Calculated properties

- iron cobalt oxide (Fe₃Co₂O₅) [R-3m], -1% uniaxial strain along [0001]: PBEsol (remark: doubtful) density of states N(E) averaged over approximately EF ± 0.2 eV 0.834 states/eV per atom, spin polarization near EF -84.66 %
- PdNi3Sn4 [Pm], +2% biaxial strain in the (100) plane: PBEsol density of states N(E) averaged over approximately EF ± 0.2 eV 0.324 states/eV per atom, direction-averaged in-plane stress σip (positive for tension) 1.147 GPa
- α-Ti [P6₃/mmc], at 4 GPa: r2SCAN density of states N(E) averaged over approximately EF ± 0.2 eV 0.869 states/eV per atom, mean Fermi velocity ⟨vF⟩ 3.246 10⁵ m/s
- ScNbP2I2 [P2/m]: PBE+D3(BJ) density of states N(E) averaged over approximately EF ± 0.2 eV 0.368 states/eV per atom